First-principles data

Mo4Cr5 (I4/mmm), (110) surface, 6.3 Å film / DFT-PBEsol / work function: 4.83 eV
IrCo2Al (P4/mmm), (110) surface, 9.2 Å film / DFT-r2SCAN / work function: 4.63 eV
La2Pd2Sn, thin film exposing the (100) face, film thickness ~12 Å, plane indexed on the ordered lattice / DFT-HSE06 / work function: 2.54 eV
Sc6Sb5Se (C2/m), (010) slab, 12.2 Å slab / DFT-PBEsol / work function: 4.24 eV
WPt2Ge3 (Pmc2_1), (010) slab, 9.3 Å slab / HSE12s / work function: 4.65 eV
Mg2NiGa3 (Cmcm), (010) slab, 4.2 Å slab / vdW-DF2 / work function: 4.16 eV
Cs2ZnSi (Cmcm), (010) slab, 15.5 Å slab / DFT-r2SCAN / work function: 2.08 eV
TiMoSi4 (C2/m), (001) slab, 21.2 Å slab / OFR2 / work function: 4.26 eV
NaReF6 (Fm-3m), (001) slab, 4.2 Å slab / DFT-r2SCAN (remark: doubtful: the run may have ended in a false, metastable or unconverged electronic or spin state) / work function: 6.02 eV
SrNiGe3 (I4mm), (100) surface, 8.7 Å film / r2SCAN+rVV10 / work function: 3.93 eV
MgGaAs (C2), (001) surface, 7.5 Å film / HISS+SOC / work function: 3.45 eV
Ca4Ag2ZnGa (R-3m), (11-20) slab, 7.7 Å slab / DFT-r2SCAN / work function: 3.13 eV
SrRuSi2, thin film exposing the (010) face, film thickness ~8 Å, plane indexed on the ordered lattice / DFT-PBEsol / work function: 3.57 eV
TaMoSe4, neutral tantalum on the molybdenum site in a sheet, 36-atom supercell / DFT-HSE06 / work function: 5.69 eV
Ti3MoC3N (R3m), (11-20) slab, 6.0 Å slab / DFT (LDA) / work function: 4.13 eV
PtAl3 (Pnma), (100) surface, 10.2 Å film / AM05 / work function: 4.15 eV
FePt8, (100) film, about 8 Å thick ({110} on the underlying cubic axes), with Cu for the outermost Pt / DFT-HSE06 / work function: 4.55 eV
ZrCuGe (P4/nmm), (001) slab, 20.0 Å slab / DFT-HSE06 / work function: 3.04 eV
Ag3Al5 (P4/mmm), (110) surface, 8.1 Å film / DFT-PBEsol / work function: 4.29 eV
Ir8Cu (I4/mmm), (110) slab, 11.4 Å slab / DFT-HSE06 / work function: 5.71 eV
Pt7ZnSi2 (I4/mmm), (100) slab, 5.9 Å slab / DFT-PBEsol / work function: 5.16 eV
Ca2Pd2Ag (Immm), (100) slab, 4.5 Å slab / r2SCAN+SOC (remark: doubtful) / work function: 3.34 eV
Y2SiS (I41/amd), (101) surface, 10.1 Å film / MS-PBEl / work function: 3.83 eV
ScZr4In (Cmmm), (010) slab, 21.2 Å slab / DFT-PBEsol / work function: 4.02 eV